amorphous InGaZnO_x (In/Ga/Zn molar ratio 2/2/1), O atom (neighbours In at 2.09 Å (which has 5 O), In at 2.11 Å (5 O), Ga at 2.14 Å (5 O), In at 2.19 Å (6 O); 3.52 Å from the defect) at interstitial H (charge -1; as H on metal; nearest metals In at 1.9 Å, In at 2.0 Å, Zn at 2.5 Å, Ga at 2.7 Å and Zn at 3.1 Å) by LAK ΔSCF on r2SCAN geometries (remark: not checked against measurements; a learned potential made the glass; usually not the lowest form at this charge; includes a lasting rearrangement of the glass; without the cell's charged background, about 0.2 eV higher per unit of positive charge) => O 1s core-level binding energy shift relative to the O average in the defect-free film 0.04 eV
corundum (aluminum oxide), Pb<sub>Al</sub> defect, charge +1, atom: O with 3 Al at 1.84 to 2.00 Å and 1 Pb at 2.03 Å, 2.0 Å from the defect by PBEsol ΔSCF on r2SCAN geometries (remark: such values missed their lab check) => binding-energy shift of the O 1s photoemission peak from its position in the defect-free material 0.66 eV
low-density a-InGaZnO<sub>4</sub> (ρ = 5.24 g/cm³), O atom (of a hydroxyl; neighbours Ga at 1.96 Å (which has 4 O), Zn at 2.04 Å (5 O), In at 2.52 Å (6 O); H at 0.984 Å; 0.98 Å from the defect) at interstitial H (charge +1; as a hydroxyl; nearest metals Ga at 2.4 Å, Zn at 2.5 Å, In at 2.9 Å, Zn at 2.9 Å and Zn at 3.0 Å) by LAK ΔSCF on r2SCAN geometries (remark: a learned potential made the glass; includes a lasting rearrangement of the glass; without the cell's charged background, about 0.2 eV higher per unit of positive charge) => O 1s core-level binding energy shift relative to the O average in the defect-free film 1.92 eV
amorphous InGaZnO_x (In/Ga/Zn molar ratio 1/2/1), O atom (of a hydroxyl; neighbours Ga at 1.92 Å (which has 5 O), Zn at 2.07 Å (5 O); H at 0.971 Å; 0.97 Å from the defect) at interstitial H (charge -1; as a hydroxyl; nearest metals Ga at 2.4 Å, Zn at 2.5 Å, Zn at 2.5 Å, In at 2.6 Å and Ga at 2.8 Å) by r2SCAN ΔSCF (remark: a learned potential made the glass; metals trap two of the electrons, and in HSE06 such forms are almost never as stable as charge +1; without the cell's charged background, about 0.2 eV higher per unit of positive charge) => O 1s core-level binding energy shift relative to the O average in the defect-free film 1.31 eV
amorphous SiO2 with 4.1 Si-CH3 per nm², O atom (in C11H20O2; bonded to H and C; donating an H bond to O) of reacted 2,2,6,6-tetramethyl-3,5-heptanedione (enol) (turned into C12H23O2 (with CH3 from the slab, on Si)), coverage 0.34 per nm² by PBEsol ΔSCF on r2SCAN+rVV10 geometries (remark: not checked against measurements; one small patch, and a learned potential made the glass; other products may be lower) => core-level O 1s binding-energy shift (relative to O bonded to H and C in gaseous Hthd) -1.04 eV
a-HfO<sub>2</sub>/a-SiO<sub>2</sub> stack, O atom (bonded to 3 Hf at 1.99 to 2.07 Å; 3.7 Å from the defect's centre; 3.3 Å into the amorphous HfO2 from the interface) at an O vacancy (charge 0; 5.5 Å into the amorphous HfO2 from the interface) in a stack by PBEsol ΔSCF on HSE06 geometries (remark: atoms' shifts narrowly missed their lab check; one small model of the interface) => O 1s CLS vs. the same atom with the defect absent -0.02 eV, O 1s core-level shift in the initial-state approximation, with respect to the same atom in the absence of the defect 0.06 eV, core-hole screening contribution to the O 1s shift with respect to the same atom in the absence of the defect -0.08 eV
amorphous InGaZnO_x (In/Ga/Zn molar ratio 4/1/1), O atom (neighbours In at 2.13 Å (which has 5 O), In at 2.17 Å (6 O), In at 2.19 Å (5 O), In at 2.19 Å (6 O); 2.37 Å from the defect) at an O vacancy holding one H (charge +1; as H on metal; the missing O was bonded to 4 In; nearest metals In at 2.0 Å, In at 2.3 Å, In at 2.6 Å, In at 2.6 Å and In at 3.5 Å) by LAK ΔSCF on r2SCAN geometries (remark: not checked against measurements; a learned potential made the glass; without the cell's charged background, about 0.2 eV higher per unit of positive charge) => O 1s core-level binding energy shift relative to the O average in the defect-free film 0.31 eV
B4 zinc(II) oxide, V<sub>Zn</sub>–H<sub>i</sub> center, charge -1, atom: O with 1 H at 0.98 Å and 3 Zn at 2.03 to 2.04 Å, 1.0 Å from the defect by r2SCAN ΔSCF (remark: such values missed their lab check) => binding-energy shift of the O 1s photoemission peak from its position in the defect-free material 1.42 eV, initial-state contribution to the O 1s core-level shift relative to the perfect crystal 0.70 eV, ΔE<sub>B</sub>(O 1s) due to final-state effects (vs. the pristine host) 0.72 eV
amorphous In-Ga-Zn oxide (In:Ga:Zn = 3:1:2), O atom (neighbours Ga at 1.89 Å (which has 4 O), Zn at 1.95 Å (4 O), Ga at 1.95 Å (5 O); 2.87 Å from the defect) at an O vacancy (charge +2; the missing O was bonded to 1 In, 1 Ga and 2 Zn; nearest metals Zn at 2.6 Å, Zn at 2.9 Å, Ga at 3.1 Å, In at 3.1 Å and In at 3.4 Å) by LAK ΔSCF on r2SCAN geometries (remark: not checked against measurements; a learned potential made the glass; includes a lasting rearrangement of the glass; without the cell's charged background, about 0.2 eV higher per unit of positive charge) => O 1s core-level binding energy shift relative to the O average in the defect-free film 0.08 eV
amorphous InGaZnO_x (In/Ga/Zn molar ratio 1/1/4), O atom (of a hydroxyl; neighbours Ga at 1.89 Å (which has 4 O), Zn at 2.05 Å (3 O), Zn at 2.26 Å (5 O); H at 0.976 Å; 0.98 Å from the defect) at interstitial H (charge -1; as a hydroxyl; nearest metals Zn at 2.4 Å, Zn at 2.5 Å, Ga at 2.5 Å, Ga at 2.8 Å and In at 3.2 Å) by HSE06 ΔSCF on r2SCAN geometries (remark: a learned potential made the glass; it may ionize in a larger cell; metals trap two of the electrons, and in HSE06 such forms are almost never as stable as charge +1; includes a lasting rearrangement of the glass; without the cell's charged background, about 0.2 eV higher per unit of positive charge) => O 1s core-level binding energy shift relative to the O average in the defect-free film 1.50 eV
amorphous InGaZnO_x (In/Ga/Zn molar ratio 10/1/1), O atom (neighbours In at 2.11 Å (which has 6 O), In at 2.12 Å (6 O), In at 2.14 Å (5 O), In at 2.32 Å (6 O); 3.54 Å from the defect) at an O vacancy (charge +2; the missing O was bonded to 3 In; nearest metals In at 1.9 Å, In at 2.2 Å, In at 2.6 Å, In at 3.5 Å and In at 3.7 Å) by LAK ΔSCF on r2SCAN geometries (remark: not checked against measurements; a learned potential made the glass; the structure isn't a minimum in HSE06; includes a lasting rearrangement of the glass; without the cell's charged background, about 0.2 eV higher per unit of positive charge) => O 1s core-level binding energy shift relative to the O average in the defect-free film 0.41 eV
AlN(0001) with NH<sub>2</sub> (θ = 3/4) and NH<sub>3</sub> (θ = 1/4) coadsorbed on separate top-layer Al atoms, O atom (in CHO2, which has no bond to the surface; bonded to C; accepting 2 H bonds from N; one of 2 alike) of reacted HCOOH (split into CHO2 (with no bond to the surface) and H (on N)), coverage 1.00 × 10¹⁴ cm⁻² by HSE06 ΔSCF on r2SCAN+rVV10 geometries (remark: not checked against measurements; the slab has an unscreened polarization field; other products may be lower) => ΔE<sub>B</sub>(O 1s) relative to C-bonded O in HCOOH gas -4.18 eV
HfO<sub>2</sub>/SiO<sub>2</sub>/(001) Si heterostructure, O atom (bonded to 2 Si at 1.62 Å with an angle of 147°; 3.4 Å from the defect's centre; 2.5 Å into the amorphous SiO2 from the Si/SiO2 interface at the channel's upper face) at a Si dangling bond (backed by two Si and one O) with added CH3 (charge 0; 0.2 Å into the amorphous SiO2 from the Si/SiO2 interface at the channel's upper face) in a stack by HSE06 ΔSCF (remark: atoms' shifts narrowly missed their lab check; one small model of the interface) => O 1s CLS vs. the same atom with the defect absent 0.00 eV
amorphous InGaZnO_x (In/Ga/Zn molar ratio 2/3/1), O atom (neighbours Ga at 1.87 Å (which has 5 O), Ga at 1.87 Å (4 O), In at 2.14 Å (6 O); 2.33 Å from the defect) at interstitial H (charge -1; as H on metal; nearest metals In at 1.8 Å, Ga at 1.8 Å, Zn at 2.8 Å, Ga at 3.0 Å and In at 3.1 Å) by LAK ΔSCF on r2SCAN geometries (remark: not checked against measurements; a learned potential made the glass; usually not the lowest form at this charge; without the cell's charged background, about 0.2 eV higher per unit of positive charge) => O 1s core-level binding energy shift relative to the O average in the defect-free film -0.55 eV
wurtzite beryllia, V<sub>Be</sub>–H<sub>i</sub> center, charge -1, atom: O with 3 Be at 1.56 to 1.57 Å, 1.8 Å from the defect by r2SCAN ΔSCF (remark: such values missed their lab check) => binding-energy shift of the O 1s photoemission peak from its position in the defect-free material -1.99 eV, initial-state contribution to the O 1s core-level shift relative to the perfect crystal -2.00 eV, ΔE<sub>B</sub>(O 1s) due to final-state effects (vs. the pristine host) 0.01 eV
monoclinic HfO<sub>2</sub>(-111) hydroxylated to 2.3 bridged and 2.3 terminal OH groups/nm², O atom (in Br2HHfO; bonded to H and Hf) of the adsorbed product of the step O-HfBr3* + H2O → O-HfBr2(OH)* + HBr (earlier: HfBr4 binds at O-H and loses Br as HBr), coverage 0.76 × 10¹⁴ cm⁻² by PBEsol ΔSCF on r2SCAN+rVV10 geometries (remark: not checked against measurements; the product may have lower forms) => O 1s XPS peak shift in binding energy, referenced to O with 2 bonded H neighbours in H<sub>2</sub>O vapour -3.26 eV
amorphous In-Ga-Zn oxide (In:Ga:Zn = 3:1:1), O atom (of a hydroxyl; neighbours Ga at 2.15 Å (which has 5 O), In at 2.16 Å (5 O); H at 0.967 Å; 0.97 Å from the defect) at interstitial H (charge +1; as a hydroxyl; nearest metals Ga at 2.6 Å, In at 2.6 Å, In at 2.6 Å, In at 3.0 Å and Zn at 3.2 Å) by LAK ΔSCF on r2SCAN geometries (remark: a learned potential made the glass; without the cell's charged background, about 0.2 eV higher per unit of positive charge) => O 1s core-level binding energy shift relative to the O average in the defect-free film 2.13 eV
amorphous InGaZnO_x (In/Ga/Zn molar ratio 1/1/2), O atom (neighbours Ga at 1.80 Å (which has 4 O), Zn at 1.87 Å (4 O), In at 2.14 Å (6 O)), defect-free, melt-quenched sample 4 by LAK ΔSCF on r2SCAN geometries (remark: not checked against measurements; a learned potential made the glass) => O 1s core-level binding energy shift relative to the O average in the defect-free film 0.23 eV
HfO<sub>2</sub>/Ge(001) stack, O atom (bonded to 4 Hf at 2.07 to 2.28 Å; 4.4 Å into the amorphous HfO2 from the interface) in a stack by HSE06 ΔSCF (remark: atoms' shifts narrowly missed their lab check; one small model of the interface) => ΔE<sub>B</sub>(O 1s) referenced to the average line position inside the a-HfO<sub>2</sub> layer 0.27 eV
SiO<sub>2</sub>-covered Si<sub>3</sub>N<sub>4</sub>, O atom (bonded to 2 Si at 1.59 to 1.61 Å with an angle of 134°; 4.1 Å from the defect's centre; 0.7 Å into the amorphous SiO2 from the interface) at an O vacancy (charge 0; 2.7 Å into the amorphous SiO2 from the interface) in a stack by r2SCAN ΔSCF on HSE06 geometries (remark: atoms' shifts narrowly missed their lab check; one small model of the interface) => ΔBE(O 1s) vs. the interior mean of defect-free amorphous SiO<sub>2</sub> -0.40 eV
atomistic model 2 of SiO<sub>2</sub> on the (110) surface of silicon, O atom (bonded to 2 Si at 1.64 Å with an angle of 128°; 3.6 Å from the defect's centre; 3.1 Å into the amorphous SiO2 from the interface) at a Si dangling bond (backed by three O) (charge 0; spin moment 1 μB; 3.5 Å into the amorphous SiO2 from the interface) in a stack by HSE06 ΔSCF (remark: atoms' shifts narrowly missed their lab check; one small model of the interface; the mean of any spin-split line) => ΔBE(O 1s) vs. the interior mean of defect-free amorphous SiO<sub>2</sub> -0.12 eV
amorphous HfO<sub>2</sub> sandwiched between TiN(001) electrodes with 5.2 additional O atoms/nm², O atom (bonded to 2 Hf at 2.05 to 2.07 Å and 1 Ti at 2.13 Å; 2.4 Å from the defect's centre; 2.1 Å into the amorphous HfO2 from the electrode's outer plane) at interstitial O (1.5 Å into the amorphous HfO2 from the electrode's outer plane) in a stack by r2SCAN ΔSCF (remark: atoms' shifts narrowly missed their lab check; one small model of the interface; the stack has a lower, rebuilt form; includes a wider rearrangement of the stack; atoms move off their sites; the shift's zero is unsure by a few tenths of an eV) => O 1s binding energy minus its average over sites 3 to 5.5 Å from the metal in amorphous HfO<sub>2</sub> without the defect -0.51 eV
amorphous SiO<sub>2</sub> on the (010) surface of β-Ga<sub>2</sub>O<sub>3</sub>, O atom (bonded to 3 Ga at 1.83 to 1.93 Å; 2.2 Å into the β-Ga2O3 from the interface) in a stack by HSE06 ΔSCF (remark: atoms' shifts narrowly missed their lab check; one small model of the interface) => ΔBE of O 1s (reference: mean line inside β-Ga<sub>2</sub>O<sub>3</sub>) 0.00 eV
m-zirconium dioxide, Sb<sub>Zr</sub> defect, charge +1, atom: O with 1 Sb at 2.03 Å and 3 Zr at 2.26 to 2.45 Å, 2.0 Å from the defect by PBEsol ΔSCF on r2SCAN geometries (remark: such values missed their lab check) => ΔE<sub>B</sub>(O 1s) relative to the same site in the perfect lattice 0.57 eV, O 1s core-level binding energy shift relative to the average over O sites in the perfect crystal 0.79 eV